Calculated properties

Boltzmann equation in PET-MAD, on a structure that the potential relaxed and DFT didn't, with Zn's mass set to 24.3 gives ZnO (Fm-3m) (temperature: 300, mass of: Zn, mass: 24.3) a coherence fraction κ_C/κ_L at 300 K (MLIP, BTE, one element's mass changed) of 3.00 %, a Γ_4ph/Γ_total of heat-carrying modes (300 K, MLIP-based BTE, modified mass for one element) of 17.0 %, a phonon mean free path at 50% cumulative lattice thermal conductivity at 300 K (BTE, machine-learning potential, one element's mass changed) of 11.3 nm, an a-axis lattice thermal conductivity at 300 K (BTE, machine-learned potential, atomic mass of one element modified) of 20.25 W/m·K, a lattice thermal conductivity along the b axis at 300 K from the Boltzmann transport equation using a machine-learning potential with the atomic mass of one element changed of 20.25 W/m·K and a c-axis lattice thermal conductivity κ_l at T = 300 K from Boltzmann transport with a machine-learning force field (MLFF) and a modified mass for one atomic species of 20.25 W/m·K.
Boltzmann equation in PET-MAD, on a structure that the potential relaxed and DFT didn't, with Ca's mass set to 87.6 gives two-layer pseudowollastonite (calcium metasilicate) (temperature: 300, mass of: Ca, mass: 87.6) a coherence fraction κ_C/κ_L at 300 K (MLIP, BTE, one element's mass changed) of 44.98 %, a Γ_4ph/Γ_total of heat-carrying modes (300 K, MLIP-based BTE, modified mass for one element) of 10.8 %, a phonon mean free path at 50% cumulative lattice thermal conductivity at 300 K (BTE, machine-learning potential, one element's mass changed) of 6.2 nm, an a-axis lattice thermal conductivity at 300 K (BTE, machine-learned potential, atomic mass of one element modified) of 1.18 W/m·K, a lattice thermal conductivity along the b axis at 300 K from the Boltzmann transport equation using a machine-learning potential with the atomic mass of one element changed of 1.08 W/m·K and a c-axis lattice thermal conductivity κ_l at T = 300 K from Boltzmann transport with a machine-learning force field (MLFF) and a modified mass for one atomic species of 1.30 W/m·K.
Boltzmann equation in PET-MAD, on a structure that the potential relaxed and DFT didn't, with Ga's mass set to 50.9 predicts that In3GaO6 (Ia-3) (temperature: 300, mass of: Ga, mass: 50.9) has a coherence fraction κ_C/κ_L at 300 K (MLIP, BTE, one element's mass changed) of 12.73 %, a Γ_4ph/Γ_total of heat-carrying modes (300 K, MLIP-based BTE, modified mass for one element) of 3.0 %, a phonon mean free path at 50% cumulative lattice thermal conductivity at 300 K (BTE, machine-learning potential, one element's mass changed) of 69.2 nm, an a-axis lattice thermal conductivity at 300 K (BTE, machine-learned potential, atomic mass of one element modified) of 7.42 W/m·K, a lattice thermal conductivity along the b axis at 300 K from the Boltzmann transport equation using a machine-learning potential with the atomic mass of one element changed of 7.42 W/m·K and a c-axis lattice thermal conductivity κ_l at T = 300 K from Boltzmann transport with a machine-learning force field (MLFF) and a modified mass for one atomic species of 7.42 W/m·K.
Boltzmann equation in PET-MAD, on a structure that the potential relaxed and DFT didn't, with Cd's mass set to 200.6 predicts that MgCd4Te5 (I-4m2) (temperature: 300, mass of: Cd, mass: 200.6) has a coherence fraction κ_C/κ_L at 300 K (MLIP, BTE, one element's mass changed) of 2.24 %, a Γ_4ph/Γ_total of heat-carrying modes (300 K, MLIP-based BTE, modified mass for one element) of 32.6 %, a phonon mean free path at 50% cumulative lattice thermal conductivity at 300 K (BTE, machine-learning potential, one element's mass changed) of 119.4 nm, an a-axis lattice thermal conductivity at 300 K (BTE, machine-learned potential, atomic mass of one element modified) of 3.03 W/m·K, a lattice thermal conductivity along the b axis at 300 K from the Boltzmann transport equation using a machine-learning potential with the atomic mass of one element changed of 3.03 W/m·K and a c-axis lattice thermal conductivity κ_l at T = 300 K from Boltzmann transport with a machine-learning force field (MLFF) and a modified mass for one atomic species of 2.70 W/m·K.
Boltzmann equation in PET-OMat, on a structure that the potential relaxed and DFT didn't, with Mg's mass set to 54.9 predicts that Mg₃As₂O₈ (#82) (temperature: 300, mass of: Mg, mass: 54.9) has a coherence fraction κ_C/κ_L at 300 K (MLIP, BTE, one element's mass changed) of 22.13 %, a Γ_4ph/Γ_total of heat-carrying modes (300 K, MLIP-based BTE, modified mass for one element) of 6.5 %, a phonon mean free path at 50% cumulative lattice thermal conductivity at 300 K (BTE, machine-learning potential, one element's mass changed) of 31.8 nm, an a-axis lattice thermal conductivity at 300 K (BTE, machine-learned potential, atomic mass of one element modified) of 3.11 W/m·K, a lattice thermal conductivity along the b axis at 300 K from the Boltzmann transport equation using a machine-learning potential with the atomic mass of one element changed of 3.11 W/m·K and a c-axis lattice thermal conductivity κ_l at T = 300 K from Boltzmann transport with a machine-learning force field (MLFF) and a modified mass for one atomic species of 1.91 W/m·K.
Boltzmann equation in PET-MAD, on a structure that the potential relaxed and DFT didn't, with Na's mass set to 107.9 gives sodium gallium aluminum oxide (Na₂GaAlO₄) (#166) (temperature: 300, mass of: Na, mass: 107.9) a coherence fraction κ_C/κ_L at 300 K (MLIP, BTE, one element's mass changed) of 2.45 %, a Γ_4ph/Γ_total of heat-carrying modes (300 K, MLIP-based BTE, modified mass for one element) of 8.4 %, a phonon mean free path at 50% cumulative lattice thermal conductivity at 300 K (BTE, machine-learning potential, one element's mass changed) of 18.3 nm, an a-axis lattice thermal conductivity at 300 K (BTE, machine-learned potential, atomic mass of one element modified) of 14.39 W/m·K, a lattice thermal conductivity along the b axis at 300 K from the Boltzmann transport equation using a machine-learning potential with the atomic mass of one element changed of 14.39 W/m·K and a c-axis lattice thermal conductivity κ_l at T = 300 K from Boltzmann transport with a machine-learning force field (MLFF) and a modified mass for one atomic species of 7.99 W/m·K.
Boltzmann equation in PET-OMat, on a structure that the potential relaxed and DFT didn't, with Ga's mass set to 52 predicts that barium gallate (#59) (temperature: 300, mass of: Ga, mass: 52.0) has a coherence fraction κ_C/κ_L at 300 K (MLIP, BTE, one element's mass changed) of 15.11 %, a Γ_4ph/Γ_total of heat-carrying modes (300 K, MLIP-based BTE, modified mass for one element) of 6.4 %, a phonon mean free path at 50% cumulative lattice thermal conductivity at 300 K (BTE, machine-learning potential, one element's mass changed) of 14.2 nm, an a-axis lattice thermal conductivity at 300 K (BTE, machine-learned potential, atomic mass of one element modified) of 3.90 W/m·K, a lattice thermal conductivity along the b axis at 300 K from the Boltzmann transport equation using a machine-learning potential with the atomic mass of one element changed of 3.65 W/m·K and a c-axis lattice thermal conductivity κ_l at T = 300 K from Boltzmann transport with a machine-learning force field (MLFF) and a modified mass for one atomic species of 3.88 W/m·K.
Boltzmann equation in PET-MAD, on a structure that the potential relaxed and DFT didn't, with Zn's mass set to 24.3 gives Zn₂PN₃ (#36) (temperature: 300, mass of: Zn, mass: 24.3) a coherence fraction κ_C/κ_L at 300 K (MLIP, BTE, one element's mass changed) of 0.78 %, a Γ_4ph/Γ_total of heat-carrying modes (300 K, MLIP-based BTE, modified mass for one element) of 3.1 %, a phonon mean free path at 50% cumulative lattice thermal conductivity at 300 K (BTE, machine-learning potential, one element's mass changed) of 177.2 nm, an a-axis lattice thermal conductivity at 300 K (BTE, machine-learned potential, atomic mass of one element modified) of 39.04 W/m·K, a lattice thermal conductivity along the b axis at 300 K from the Boltzmann transport equation using a machine-learning potential with the atomic mass of one element changed of 41.88 W/m·K and a c-axis lattice thermal conductivity κ_l at T = 300 K from Boltzmann transport with a machine-learning force field (MLFF) and a modified mass for one atomic species of 47.19 W/m·K.
Boltzmann equation in PET-MAD, on a structure that the potential relaxed and DFT didn't, with Cd's mass set to 65.4 predicts that In₄CdP₄S (#160) (temperature: 300, grain: 20, mass of: Cd, mass: 65.4) has a coherence fraction κ_C/κ_L at 300 K (MLIP, BTE, one element's mass changed) of 0.71 %, a Γ_4ph/Γ_total of heat-carrying modes (300 K, MLIP-based BTE, modified mass for one element) of 26.8 %, a phonon mean free path at 50% cumulative lattice thermal conductivity at 300 K (BTE, machine-learning potential, one element's mass changed) of 360.1 nm, an a-axis lattice thermal conductivity at 300 K (BTE, machine-learned potential, atomic mass of one element modified) of 28.53 W/m·K, a lattice thermal conductivity along the b axis at 300 K from the Boltzmann transport equation using a machine-learning potential with the atomic mass of one element changed of 28.53 W/m·K and a c-axis lattice thermal conductivity κ_l at T = 300 K from Boltzmann transport with a machine-learning force field (MLFF) and a modified mass for one atomic species of 22.10 W/m·K.
Boltzmann equation in PET-MAD, on a structure that the potential relaxed and DFT didn't, with In's mass set to 96 predicts that magnesium indium oxide (#227) (temperature: 300, mass of: In, mass: 96.0) has a coherence fraction κ_C/κ_L at 300 K (MLIP, BTE, one element's mass changed) of 2.46 %, a Γ_4ph/Γ_total of heat-carrying modes (300 K, MLIP-based BTE, modified mass for one element) of 3.9 %, a phonon mean free path at 50% cumulative lattice thermal conductivity at 300 K (BTE, machine-learning potential, one element's mass changed) of 176.5 nm, an a-axis lattice thermal conductivity at 300 K (BTE, machine-learned potential, atomic mass of one element modified) of 25.29 W/m·K, a lattice thermal conductivity along the b axis at 300 K from the Boltzmann transport equation using a machine-learning potential with the atomic mass of one element changed of 25.29 W/m·K and a c-axis lattice thermal conductivity κ_l at T = 300 K from Boltzmann transport with a machine-learning force field (MLFF) and a modified mass for one atomic species of 25.29 W/m·K.
Boltzmann equation in PET-MAD, on a structure that the potential relaxed and DFT didn't, with Cd's mass set to 200.6 predicts that stannite-type CdCu₂SiTe₄ (temperature: 300, mass of: Cd, mass: 200.6) has a coherence fraction κ_C/κ_L at 300 K (MLIP, BTE, one element's mass changed) of 2.02 %, a Γ_4ph/Γ_total of heat-carrying modes (300 K, MLIP-based BTE, modified mass for one element) of 14.3 %, a phonon mean free path at 50% cumulative lattice thermal conductivity at 300 K (BTE, machine-learning potential, one element's mass changed) of 129.3 nm, an a-axis lattice thermal conductivity at 300 K (BTE, machine-learned potential, atomic mass of one element modified) of 4.11 W/m·K, a lattice thermal conductivity along the b axis at 300 K from the Boltzmann transport equation using a machine-learning potential with the atomic mass of one element changed of 4.11 W/m·K and a c-axis lattice thermal conductivity κ_l at T = 300 K from Boltzmann transport with a machine-learning force field (MLFF) and a modified mass for one atomic species of 3.76 W/m·K.
Boltzmann equation in PET-OMat, on a structure that the potential relaxed and DFT didn't, with Ga's mass set to 50.9 predicts that nickel gallium titanium oxide (Ni₂Ga₂Ti₂O₉) (#9) (temperature: 300, mass of: Ga, mass: 50.9) has a coherence fraction κ_C/κ_L at 300 K (MLIP, BTE, one element's mass changed) of 15.49 %, a Γ_4ph/Γ_total of heat-carrying modes (300 K, MLIP-based BTE, modified mass for one element) of 5.0 %, a phonon mean free path at 50% cumulative lattice thermal conductivity at 300 K (BTE, machine-learning potential, one element's mass changed) of 24.9 nm, an a-axis lattice thermal conductivity at 300 K (BTE, machine-learned potential, atomic mass of one element modified) of 5.91 W/m·K, a lattice thermal conductivity along the b axis at 300 K from the Boltzmann transport equation using a machine-learning potential with the atomic mass of one element changed of 5.50 W/m·K and a c-axis lattice thermal conductivity κ_l at T = 300 K from Boltzmann transport with a machine-learning force field (MLFF) and a modified mass for one atomic species of 5.27 W/m·K.
Boltzmann equation in PET-MAD, on a structure that the potential relaxed and DFT didn't, with Bi's mass set to 45 gives calcium bismuth telluride (CaBi₂Te₄) (#12) (temperature: 300, mass of: Bi, mass: 45.0) a coherence fraction κ_C/κ_L at 300 K (MLIP, BTE, one element's mass changed) of 4.65 %, a Γ_4ph/Γ_total of heat-carrying modes (300 K, MLIP-based BTE, modified mass for one element) of 8.2 %, a phonon mean free path at 50% cumulative lattice thermal conductivity at 300 K (BTE, machine-learning potential, one element's mass changed) of 32.1 nm, an a-axis lattice thermal conductivity at 300 K (BTE, machine-learned potential, atomic mass of one element modified) of 1.83 W/m·K, a lattice thermal conductivity along the b axis at 300 K from the Boltzmann transport equation using a machine-learning potential with the atomic mass of one element changed of 3.02 W/m·K and a c-axis lattice thermal conductivity κ_l at T = 300 K from Boltzmann transport with a machine-learning force field (MLFF) and a modified mass for one atomic species of 1.44 W/m·K.